First-principles data

[PBEsol] HfZr2O6 (space group C2), +2.4% uniaxial strain along [100], other dimensions held: average nearest-neighbor distance = 1.955 Å, shortest O–X distance (X in the first shell) = 1.948 Å, d_max from O to its first coordination shell = 1.970 Å